With r2SCAN+rVV10, we obtain for intermetallic Nb<sub>2</sub>CrRu [#225] a D(E) averaged from about 0.2 eV below to about 0.2 eV above E<sub>F</sub> of 0.400 states/eV per atom.